Calculations on Pd on Si's site next to interstitial H in diamond cubic Si (Fd-3m) (charge 0, spin 1/2, about C1 symmetry, nucleus: Si with 1 H at 1.70 Å, 3 Si at 2.32 to 2.37 Å and 1 Pd at 2.44 Å, 4.04 Å from the atom with the most spin) with HSE06 yield a N↑ − N↓ in the atom's Voronoi cell of 0.083 electrons, a s-orbital spin population in the atom's PAW sphere of 0.003 electrons, an atomic p spin population ρp (PAW sphere) of 0.033 electrons and a d-orbital spin population in the atom's PAW sphere of 0.002 electrons.